We ran r2SCAN on HSE06 geometries on Ga on Zn's site next to a vacancy of Zn in wurtzite ZnO (P63mc) (charge +1, spin 1, about Cs symmetry, nucleus: Zn with 4 O at 1.94 to 2.00 Å, 2.0 Å from the atom with the most spin, mean of 2 alike, the lower in isotropic coupling's size of 2 such) and found that its C_Q(⁶⁷Zn) is 13.6 MHz and its Voronoi spin population of the atom is 0.012 electrons.